DFT results

Crystal  Symmetry  System  Theory  Result
HfTa2C3  #139  Zr replacing Hf, doped with 20% zirconium  LDA  density of states within about 0.4 eV of the Fermi level 0.296 states/eV per atom
HfZrCrN3  #107  -  PBE  density of states within about 0.2 eV of the Fermi level 0.338 states/eV per atom; spin polarisation near the Fermi level 5.00 %; shear modulus (Hill average) 139.0 GPa; Young's modulus (Hill average) 346.1 GPa; elastic constant C11 411.2 GPa; elastic constant C12 151.5 GPa